Computed values

[r²SCAN+rVV10] clean W(110), reaction Mo(cht)(CO)3 → C10H7MoO3* + H* (by C-H scission; Mo(cht)(CO)3 = tricarbonyl(cycloheptatriene)molybdenum) at a full inhibitor layer of butanal (bound by butanal → C4H7O* + ½ H2; 4.0 per nm²), less one molecule per cell,, 1.48 nm² cell (remark: the inhibitors move aside, over an unknown barrier): d(C–H) of the reacting pair at the TS = 1.45 Å, d(H–W) of the reacting pair at the TS = 1.85 Å, d(C–W) of the reacting pair at the TS = 2.34 Å
[r²SCAN+rVV10] clean Ru(0001), reaction HfCp(NMe2)3 → C11H22HfN3* + H* (by C-H scission; HfCp(NMe2)3 = (cyclopentadienyl)tris(dimethylamido)hafnium) at a full inhibitor layer of benzenethiol (bound by PhSH → C6H5S* + ½ H2; 1.9 per nm²), less one molecule per cell,, 1.57 nm² cell (remark: an unconfirmed saddle; the inhibitors move aside, over an unknown barrier): d(C–H) of the reacting pair at the TS = 1.48 Å, d(H–Ru) of the reacting pair at the TS = 1.68 Å, d(C–Ru) of the reacting pair at the TS = 2.31 Å